## TS1 for Ti-O cleavage of Ti(OH)3-OTi(OH)3 (TiO2 cluster model) by aqueous F⁻, 6 further explicit waters, etchant at 1 mol/L, a path on which the metal first binds the new group; at this point: Ti-F forms
B3LYP-D4/C-PCM results
Ti-O distance (bond to the leaving group): 1.781 Å
magnitude of the imaginary frequency: 106 cm-1
Ti-F distance (forming bond): 2.758 Å
angle between the forming bond and the bond to the leaving group: 79 degrees

## first intermediate in the aqueous cleavage of the Ti-O bond of Ti(OSiH3)2(OH)-OSiH3 (a cluster model of a silicate of Ti) by HF2⁻, 3 further explicit waters, etchant at 1 mol/L, a path on which the metal first binds the new group; at this point: with the bond whole and a new group other than water on the metal
B3LYP-D4/C-PCM results
Ti-O distance (bond to the leaving group): 1.849 Å
Ti-F distance (new bond): 1.875 Å
angle between the new bond and the bond to the leaving group: 95 degrees